Calculations on a surface Ru atom (bonded to H, 6 Al and 4 Ru; 0.1 Å above the adsorbate-free surface's top heavy atom) beside reacted SiH(NMe2)3 (split into C6H18N3Si (on Ru) and H (on Ru)) on bare RuAl(110) (coverage 1.00 per nm²) with PBEsol ΔSCF on r2SCAN+rVV10 geometries (remark: its lab check passed, but had no case like this; other products may be lower) yield a Ru 3d5/2 CLS relative to the substrate component of -0.09 eV.